{"formula": "ZrNb3N4", "sg": "#187", "case": "neutral Zr_Nb (site 1 of 2), supercell size: 32 atoms", "xc": "r²SCAN", "mean radial displacement of the defect's first coordination shell (positive outward) [angstrom]": 0.038, "maximum host-atom displacement Δr_max [angstrom]": 0.043}
{"formula": "UWB4", "sg": "#65", "case": "neutral U_W, supercell size: 24 atoms", "xc": "GGA-PBEsol", "mean radial displacement of the defect's first coordination shell (positive outward) [angstrom]": 0.093, "maximum host-atom displacement Δr_max [angstrom]": 0.211}
{"formula": "Mo3VS6Se2", "sg": "P3m1", "case": "neutral Mo vacancy (site 2 of 3), 36-atom cell", "xc": "rVV10", "mean radial displacement of the defect's first coordination shell (positive outward) [angstrom]": 0.001, "maximum host-atom displacement Δr_max [angstrom]": 0.162}
{"formula": "MnAu7", "sg": "I4/mmm", "case": "neutral Mn vacancy, 32-atom cell", "xc": "GGA-PBEsol", "mean radial displacement of the defect's first coordination shell (positive outward) [angstrom]": -0.011, "maximum host-atom displacement Δr_max [angstrom]": 0.015}
{"formula": "Mn3Fe3Ge2", "sg": "#187", "case": "neutral Mn_Fe, supercell size: 24 atoms", "xc": "r²SCAN", "mean radial displacement of the defect's first coordination shell (positive outward) [angstrom]": 0.019, "maximum host-atom displacement Δr_max [angstrom]": 0.070}
{"formula": "CrNi3", "sg": "#194", "case": "neutral v_Cr, supercell size: 24 atoms", "xc": "r²SCAN", "mean radial displacement of the defect's first coordination shell (positive outward) [angstrom]": -0.027, "maximum host-atom displacement Δr_max [angstrom]": 0.038}
{"formula": "ordered GaTe0.5Se0.375S0.125", "sg": "#1", "case": "neutral v_Te (site 1 of 4), supercell size: 32 atoms", "xc": "rVV10", "mean radial displacement of the defect's first coordination shell (positive outward) [angstrom]": -0.187, "maximum host-atom displacement Δr_max [angstrom]": 0.579}
{"formula": "Y2Ni4ZnAs3", "sg": "#115", "case": "neutral v_Ni (site 3 of 3), supercell size: 30 atoms", "xc": "r²SCAN", "mean radial displacement of the defect's first coordination shell (positive outward) [angstrom]": -0.116, "maximum host-atom displacement Δr_max [angstrom]": 0.274}
{"formula": "Cd2BiAsO6", "sg": "#36", "case": "neutral Bi_Cd, supercell size: 40 atoms", "xc": "r²SCAN", "mean radial displacement of the defect's first coordination shell (positive outward) [angstrom]": 0.026, "maximum host-atom displacement Δr_max [angstrom]": 0.231}
{"formula": "RbTl3I4", "sg": "Cmmm", "case": "neutral Rb vacancy, 32-atom cell", "xc": "r²SCAN", "mean radial displacement of the defect's first coordination shell (positive outward) [angstrom]": 0.035, "maximum host-atom displacement Δr_max [angstrom]": 0.095}
{"formula": "ordered Mg1.5Cd0.5SnO3", "sg": "#6", "case": "neutral v_Mg (site 1 of 3), supercell size: 24 atoms", "xc": "HSE06+D3", "mean radial displacement of the defect's first coordination shell (positive outward) [angstrom]": 0.289, "maximum host-atom displacement Δr_max [angstrom]": 1.326}
{"formula": "TiNb4TaC6", "sg": "#1", "case": "neutral v_C (next to 4 Nb and 2 Ti), supercell size: 36 atoms", "xc": "r²SCAN", "mean radial displacement of the defect's first coordination shell (positive outward) [angstrom]": 0.132, "maximum host-atom displacement Δr_max [angstrom]": 0.150}